Simulation summary

ordered Ge<sub>0.75</sub>Si<sub>0.25</sub>O<sub>2</sub> (space group Cmmm, #65), (100)-plane biaxial strain: +1.5%, cell clamped out of plane by PBE0@PBE -> computed smallest direct gap 4.011 eV
ordered InAs<sub>0.5</sub>P<sub>0.5</sub> (space group P-4m2, #115) by HSEsol+SOC -> computed smallest direct gap 0.716 eV
ordered ZnS<sub>0.6</sub>Se<sub>0.2</sub>Te<sub>0.2</sub> (space group Imm2, #44), (001)-plane biaxial strain: -1.5% by HSE06 hybrid DFT -> computed smallest direct gap 2.150 eV
InBP<sub>2</sub> (space group P-4m2, #115) by DFT (PBE) -> computed smallest direct gap 0.482 eV